Formula	Space group	Functional	Remark	Enthalpy of formation [eV per atom]
BiSb3STe2Se3	Cm	MACE-MPA-0 (machine-learned potential)	doubtful: it includes the strain energy of another functional's geometry	-0.2